| compound | case | method | remark | result |
|---|---|---|---|---|
| BuSH adsorbed on bare TiN(100) | molecular adsorption, coverage 0.86 nm⁻² | r2SCAN+rVV10 | - | adsorbate charge state from Bader charge analysis (net charge, electron gain negative) -0.04 e; work function shift upon adsorption -0.48 eV |
| MeNCH2 adsorbed on bare Cu(111) | molecular adsorption, coverage 1.14 nm⁻² | r2SCAN+rVV10 | - | adsorbate charge state from Bader charge analysis (net charge, electron gain negative) 0.04 e; work function shift upon adsorption -1.30 eV |
| SiMe3(NMe2) adsorbed on fluorinated bixbyite In2O3(111), with 3.4 bridging F per nm² | coverage 0.56 per nm², intact | r2SCAN+rVV10 | - | adsorbate charge state from Bader charge analysis (net charge, electron gain negative) 0.13 e; adsorption-induced vacuum level shift -0.67 eV |
| NH₂NH adsorbed on Rh(111) with an F precoverage of 11.9 nm⁻² | surface cell area 1.01 nm² | rev-vdW-DF2 | - | sum of net atomic Bader charges over the adsorbate 0.76 e; adsorbate-induced work function change -1.62 eV; largest harmonic frequency of the adsorbed species 3379 cm-1 |
| CHCCHCHC adsorbed on the Ir(111) surface | - | rev-vdW-DF2 | - | sum of net atomic Bader charges over the adsorbate -0.50 e; work function shift on adsorption at 1 adsorbate per 1.03 nm² -0.88 eV; largest harmonic frequency of the adsorbed species 3094 cm-1 |
| SiN adsorbed on Al/Ni-terminated NiAl(110) | - | rev-vdW-DF2 | - | sum of net atomic Bader charges over the adsorbate -1.28 e; work function shift on adsorption at 1 adsorbate per 0.94 nm² -0.05 eV; largest harmonic frequency of the adsorbed species 746 cm-1 |
| V(NMe2)4 adsorbed on α-cristobalite SiO2(101) with 4.9 single silanols per nm² | molecular adsorption, coverage 0.61 nm⁻² | r2SCAN+rVV10 | at best metastable, as a reacted form is lower in r2SCAN+rVV10 | adsorbate charge state from Bader charge analysis (net charge, electron gain negative) 0.11 e; adsorption-induced vacuum level shift -0.66 eV; adsorbate spin magnetic moment from Hirshfeld partitioning (absolute value) 1.05 μ_B |
| CNH adsorbed on Si-terminated TaSi2(10-12) | - | rev-vdW-DF2 | - | sum of net atomic Bader charges over the adsorbate -2.20 e; work function shift on adsorption at 1 adsorbate per 1.53 nm² -0.20 eV; largest harmonic frequency of the adsorbed species 3332 cm-1 |
| hexafluorobutadiene adsorbed on hydroxylated anatase TiO2(001), with 4.7 terminal OH per nm² | coverage 0.78 per nm², intact | r2SCAN+rVV10 | the real surface's reconstruction is left out | adsorbate charge state from Bader charge analysis (net charge, electron gain negative) -0.02 e; adsorption-induced vacuum level shift -0.21 eV |
| NH3 adsorbed on GaN(10-10), with one NH2 on each top Ga and one H on each top N | coverage 1.01 per nm², intact | r2SCAN+rVV10 | - | adsorbate charge state from Bader charge analysis (net charge, electron gain negative) -0.01 e; adsorption-induced vacuum level shift -0.19 eV |
| cyclo[C(CH₂)CCHCHCH] adsorbate on PtSi(011) with Si termination (axes b < a < c) | - | rev-vdW-DF2 | - | sum of net atomic Bader charges over the adsorbate -1.43 e; work function shift on adsorption at 1 adsorbate per 1.58 nm² -0.15 eV; largest harmonic frequency of the adsorbed species 3136 cm-1 |
| SiBrN(CH₃)₂ on Si-terminated Mo₃Si(110) | - | rev-vdW-DF2 | - | sum of net atomic Bader charges over the adsorbate -0.16 e; work function shift on adsorption at 1 adsorbate per 1.35 nm² -0.16 eV; largest harmonic frequency of the adsorbed species 3025 cm-1 |